DFT results

| compound | symmetry | case | method | remark | γ$_{surf}$ [J m⁻²] | measured |
|---|---|---|---|---|---|---|
| quaternary Heusler VFeCoAl | F-43m | (110) surface, 8.0 Å film | SevenNet-0 (machine-learned potential) | - | 1.92 | - |
| Nb2AsP | Imm2 | (010) surface, 15.3 Å film | PBEsol | - | 2.76 | - |
| TiGeO$_{4}$ | No. 65 | (100) slab, 9.6 Å film | MACE-MPA-0 (machine-learned potential) | - | 0.64 | - |
| aluminum nitride | No. 216 | (110) slab, 4.6 Å film | PET-MAD-S 1.6 (machine-learned potential) | - | 2.57 | - |
| Al2Ti | Fm-3m | (111) surface, 10.7 Å film | EAM (force field) | doubtful: the cells may differ in a second way, such as a distortion that only some of them made, so their differences needn't come from the stated change | -0.65 | - |
| ordered InP$_{0.2}$As$_{0.8}$ | No. 160 | (11-20) slab, 6.4 Å film | SevenNet-l3i5 (machine-learned potential) | - | 0.46 | - |
| ilmenite-type lithium niobate | - | (0001) slab, 4.7 Å film | PBEsol | - | 0.29 | - |
| θ-Al2O3 | C2/m | (100) surface, 11.6 Å film | PBE | - | 0.61 | Al2O3 (phase not stated): mean surface energy 0.905 J/m² (face) |
| cubic boron arsenide | - | (110) slab, 10.1 Å film | PBEsol | - | 1.69 | - |
| ordered PbS$_{0.5}$Se$_{0.5}$ | No. 156 | (11-20) slab, 8.4 Å film | TPSS | doubtful: it includes the strain energy of another functional's geometry | 0.28 | - |
| YAlN$_{2}$ (yttrium aluminum nitride) | No. 156 | (11-20) slab, 3.4 Å film | PBE | doubtful: it includes the strain energy of another functional's geometry | 0.85 | - |
| L11 NiCu | R-3m | (10-10) surface, 5.8 Å film | optB86b-vdW | doubtful: it includes the strain energy of another functional's geometry | 2.27 | - |